First-principles data

- YNiAl₃ in Pnma, relaxed using the r2SCAN functional, b the shortest axis and c the longest: HSE06 ρ₀λ product along a (constant mean free path approximation) 31.4 ×10⁻¹⁶ Ω m², (ρ₀λ)_b, constant mean free path 9.90 ×10⁻¹⁶ Ω m², resistivity–mean free path product for transport along c, constant-λ approximation 43.9 ×10⁻¹⁶ Ω m², resistivity-mean free path product ρλ in the constant-λ approximation (from the orientationally averaged conductivity) 19.3 ×10⁻¹⁶ Ω m²
- Pt2Ga in Pmma, r2SCAN structure, axes b < c < a: r2SCAN+SOC ρ₀λ product along a (constant mean free path approximation) 70.0 ×10⁻¹⁶ Ω m², (ρ₀λ)_b, constant mean free path 47.7 ×10⁻¹⁶ Ω m², resistivity–mean free path product for transport along c, constant-λ approximation 86.1 ×10⁻¹⁶ Ω m², resistivity-mean free path product ρλ in the constant-λ approximation (from the orientationally averaged conductivity) 64.0 ×10⁻¹⁶ Ω m²
- Ru₂Si in Pnma, relaxed using the r2SCAN functional, b the shortest axis and c the longest: LAK ρ₀λ product along a (constant mean free path approximation) 16.4 ×10⁻¹⁶ Ω m², (ρ₀λ)_b, constant mean free path 8.98 ×10⁻¹⁶ Ω m², resistivity–mean free path product for transport along c, constant-λ approximation 14.4 ×10⁻¹⁶ Ω m², resistivity-mean free path product ρλ in the constant-λ approximation (from the orientationally averaged conductivity) 12.4 ×10⁻¹⁶ Ω m²
- SrAl₂H₂ in P3̄m1, r²SCAN geometry: HSE06 (remark: its Fermi surface is small, so slight doping could change this greatly) ρ₀λ product along a (constant mean free path approximation) 210 ×10⁻¹⁶ Ω m², resistivity–mean free path product for transport along c, constant-λ approximation 282 ×10⁻¹⁶ Ω m², resistivity-mean free path product ρλ in the constant-λ approximation (from the orientationally averaged conductivity) 230 ×10⁻¹⁶ Ω m²
- YIrGe in Pnma, relaxed using the r2SCAN functional, b the shortest axis and c the longest: r2SCAN+SOC ρ₀λ product along a (constant mean free path approximation) 41.9 ×10⁻¹⁶ Ω m², (ρ₀λ)_b, constant mean free path 24.6 ×10⁻¹⁶ Ω m², resistivity–mean free path product for transport along c, constant-λ approximation 33.2 ×10⁻¹⁶ Ω m², resistivity-mean free path product ρλ in the constant-λ approximation (from the orientationally averaged conductivity) 31.7 ×10⁻¹⁶ Ω m²
- NbRh in P4/mmm, r²SCAN geometry: PBEsol (remark: the lattice has imaginary phonons at 295 K in one or more functionals) ρ₀λ product along a (constant mean free path approximation) 5.82 ×10⁻¹⁶ Ω m², resistivity–mean free path product for transport along c, constant-λ approximation 5.71 ×10⁻¹⁶ Ω m², resistivity-mean free path product ρλ in the constant-λ approximation (from the orientationally averaged conductivity) 5.78 ×10⁻¹⁶ Ω m²
- Ca₅Si₃ in I4/mcm, r²SCAN geometry: r2SCAN (remark: the structure isn't fully relaxed) ρ₀λ product along a (constant mean free path approximation) 147 ×10⁻¹⁶ Ω m², resistivity–mean free path product for transport along c, constant-λ approximation 155 ×10⁻¹⁶ Ω m², resistivity-mean free path product ρλ in the constant-λ approximation (from the orientationally averaged conductivity) 150 ×10⁻¹⁶ Ω m²
- LuIrSn in P6̄2m, r²SCAN geometry: HSE06 ρ₀λ product along a (constant mean free path approximation) 26.2 ×10⁻¹⁶ Ω m², resistivity–mean free path product for transport along c, constant-λ approximation 11.2 ×10⁻¹⁶ Ω m², resistivity-mean free path product ρλ in the constant-λ approximation (from the orientationally averaged conductivity) 18.1 ×10⁻¹⁶ Ω m²
- SrTl₂ in P6₃/mmc, r²SCAN geometry: LAK ρ₀λ product along a (constant mean free path approximation) 49.5 ×10⁻¹⁶ Ω m², resistivity–mean free path product for transport along c, constant-λ approximation 57.7 ×10⁻¹⁶ Ω m², resistivity-mean free path product ρλ in the constant-λ approximation (from the orientationally averaged conductivity) 52.0 ×10⁻¹⁶ Ω m²
- LiIrIn₂ in Fm3̄m: RPBE (remark: not checked against measurements) resistivity–mean free path product, constant-λ approximation 10.1 ×10⁻¹⁶ Ω m²
- BaZnSi in P6₃/mmc, r²SCAN geometry: PBEsol ρ₀λ product along a (constant mean free path approximation) 34.0 ×10⁻¹⁶ Ω m², resistivity–mean free path product for transport along c, constant-λ approximation 89.1 ×10⁻¹⁶ Ω m², resistivity-mean free path product ρλ in the constant-λ approximation (from the orientationally averaged conductivity) 42.9 ×10⁻¹⁶ Ω m²
- body-centered tetragonal In: r2SCAN+SOC (remark: not checked against measurements) ρ₀λ product along a (constant mean free path approximation) 7.68 ×10⁻¹⁶ Ω m², resistivity–mean free path product for transport along c, constant-λ approximation 7.20 ×10⁻¹⁶ Ω m², product of bulk resistivity and electron mean free path, averaged over current directions, with constant mean free path 7.52 ×10⁻¹⁶ Ω m²
- γ-MoC in P6̄m2, r²SCAN geometry: r2SCAN+SOC ρ₀λ product along a (constant mean free path approximation) 16.1 ×10⁻¹⁶ Ω m², resistivity–mean free path product for transport along c, constant-λ approximation 20.6 ×10⁻¹⁶ Ω m², resistivity-mean free path product ρλ in the constant-λ approximation (from the orientationally averaged conductivity) 17.4 ×10⁻¹⁶ Ω m²
- IrTe₂ in C2/m, r2SCAN-optimized geometry with lattice parameters b < c < a: r2SCAN resistivity-mean free path product ρλ in the constant-λ approximation (from the orientationally averaged conductivity) 57.3 ×10⁻¹⁶ Ω m²
- hcp Ca in P6₃/mmc: HSE06 (remark: not checked against measurements) ρ₀λ product along a (constant mean free path approximation) 15.1 ×10⁻¹⁶ Ω m², resistivity–mean free path product for transport along c, constant-λ approximation 13.1 ×10⁻¹⁶ Ω m², product of bulk resistivity and electron mean free path, averaged over current directions, with constant mean free path 14.4 ×10⁻¹⁶ Ω m²
- Nb₂C in P3̄m1, r²SCAN geometry: r2SCAN (remark: the lattice has imaginary phonons at 295 K in one or more functionals) ρ₀λ product along a (constant mean free path approximation) 26.4 ×10⁻¹⁶ Ω m², resistivity–mean free path product for transport along c, constant-λ approximation 23.0 ×10⁻¹⁶ Ω m², resistivity-mean free path product ρλ in the constant-λ approximation (from the orientationally averaged conductivity) 25.2 ×10⁻¹⁶ Ω m²